DFT results

At the MACE-MPA-0 (machine-learned potential) level, ordered InGa<sub>0.5</sub>Al<sub>0.5</sub>O<sub>3</sub> (space group Cm, No. 8) (remark: without LO-TO splitting) shows a highest phonon wavenumber at q = 0 (without LO–TO splitting) of 723 cm^-1.
At the PBEsol level, Mg<sub>2</sub>AgCd (space group Fm-3m, No. 225) (under an applied pressure of 8 GPa) (remark: without LO-TO splitting) shows a highest phonon wavenumber at q = 0 (without LO–TO splitting) of 268 cm^-1.
At the r2SCAN+rVV10 level, α-plumbous oxide (remark: without LO-TO splitting) shows a highest phonon wavenumber at q = 0 (without LO–TO splitting) of 441 cm^-1.
According to PET-MAD-S 1.6 (machine-learned potential), NbWAl<sub>2</sub>N<sub>4</sub> (space group P3m1, No. 156) (remark: without LO-TO splitting) has a highest phonon wavenumber at q = 0 (without LO–TO splitting) of 844 cm^-1.